Compound	Symmetry	Case	observed	Method	Remark	Result
Ba₃MgCd₂O₆	C2, no. 5	-	-	MACE-MPA-0+D3(BJ) (machine-learned potential)	-	volume per atom 18.9 Å³ per atom
hexagonal CdS	-	+1.5% shear strain between [0001] and [1-100]	unstrained CdS (P63mc): band gap = 2.4 eV (bulk)	vdW-DF-cx	-	calculated electronic band gap 1.25 eV
Ni5Si	Cmmm	-	-	DFT-r2SCAN	-	volume per atom 10.4 Å³ per atom
YbNi₄Zn	F-43m, no. 216	-	-	DFT-PBEsol	-	bulk modulus K 152 GPa
Al₃NAs₂	I-4m2, no. 119	+4.5% biaxial strain in the (001) plane, other dimensions held	-	DFT-HSE06	-	calculated electronic band gap 1.14 eV
TiAuIn	F-43m	+2% biaxial strain in the (001) plane	-	PET-OMAD-S+D3(BJ) (machine-learned potential)	-	E_strained − E_unstrained 8.242 meV per atom; mean in-plane stress σ∥ (positive = tensile) 3.321 GPa
MoVS₂Se₂	P3m1, no. 156	at 1 GPa	-	rVV10	without LO-TO splitting	maximum zone-center phonon frequency (no LO-TO splitting) 407 cm⁻¹
Ga₅P₂As₂Sb	R3m, no. 160	-	-	PET-MAD-S 1.6 (machine-learned potential)	-	E_form -0.39 eV/atom